Computed values

an adlayer of OH on Co/Si-terminated CoSi2(110), 1.21 nm² cell
functional: optB88-vdW//rev-vdW-DF2
remark: not checked against measurements
average formation energy per adsorbate at a coverage of 0.8 nm⁻², relative to gas-phase H2O and H2: -1.07 eV
average formation energy per adsorbate at a coverage of 3.3 nm⁻², relative to gas-phase H2O and H2: -0.99 eV
average formation energy per adsorbate at a coverage of 8.2 nm⁻², relative to gas-phase H2O and H2: -0.96 eV
average formation energy per adsorbate at a coverage of 13.2 nm⁻², relative to gas-phase H2O and H2: -0.90 eV

NH on TiN(100) with mixed N/Ti termination, simulation cell of 1.07 nm² in the surface plane
functional: optB88-vdW//rev-vdW-DF2
remark: not checked against measurements
average formation energy per adsorbate at a coverage of 0.9 nm⁻², relative to gas-phase NH3 and H2: 0.45 eV
average formation energy per adsorbate at a coverage of 3.7 nm⁻², relative to gas-phase NH3 and H2: 0.54 eV

C5H5 adsorbed on Ir(111), simulation cell of 1.61 nm² in the surface plane
functional: rev-vdW-DF2
remark: not checked against measurements; at best metastable in rev-vdW-DF2; a forced packing, past saturation
average formation energy per adsorbate at a coverage of 5.0 nm⁻², relative to gas-phase CH4 and H2: 5.85 eV

an adlayer of atomic C on Co(0001), 0.85 nm² cell
functional: RPBE//rev-vdW-DF2
remark: not checked against measurements; lies above a mixture of thinner and denser layers in rev-vdW-DF2
average formation energy per adsorbate at a coverage of 4.7 nm⁻², relative to gas-phase CH4 and H2: 2.37 eV

an adlayer of NH2 on Si-terminated MnP-type RhSi(011) (axes b < a < c), 1.58 nm² cell
functional: rev-vdW-DF2
remark: not checked against measurements; the surface itself rearranges; may be far too high, as forms that rebuild the surface were set aside
average formation energy per adsorbate at a coverage of 13.9 nm⁻², relative to gas-phase NH3 and H2: -0.09 eV

CH2CHCH2 adlayer on the Mo(111) surface, simulation cell of 1.2 nm² in the surface plane
functional: rev-vdW-DF2
remark: a forced packing, past saturation
average formation energy per adsorbate at a coverage of 6.7 nm⁻², relative to gas-phase CH4 and H2: 2.61 eV

acetylacetonate (acac) adlayer on Rh(211), 1.07 nm² cell, acac: acetylacetonate
functional: rev-vdW-DF2
remark: not checked against measurements
E_f/adsorbate (mean) at 0.9 per nm², gas references CH4, H2O and H2: 3.60 eV
E_f/adsorbate (mean) at 1.9 per nm², gas references CH4, H2O and H2: 3.68 eV
E_f/adsorbate (mean) at 2.8 per nm², gas references CH4, H2O and H2: 3.88 eV
E_f/adsorbate (mean) at 3.7 per nm², gas references CH4, H2O and H2: 4.49 eV
E_f/adsorbate (mean) at 4.7 per nm², gas references CH4, H2O and H2: 4.84 eV

atomic chlorine adsorbed as a layer on Pt(111), simulation cell of 1.29 nm² in the surface plane
functional: optB88-vdW//rev-vdW-DF2
ΔEf per adsorbate at 0.8 nm^-2 vs. Cl2(g), mean: -1.43 eV
ΔEf per adsorbate at 3.1 nm^-2 vs. Cl2(g), mean: -1.34 eV
ΔEf per adsorbate at 4.7 nm^-2 vs. Cl2(g), mean: -1.33 eV
ΔEf per adsorbate at 6.2 nm^-2 vs. Cl2(g), mean: -1.30 eV
ΔEf per adsorbate at 7.8 nm^-2 vs. Cl2(g), mean: -1.22 eV
ΔEf per adsorbate at 9.3 nm^-2 vs. Cl2(g), mean: -1.13 eV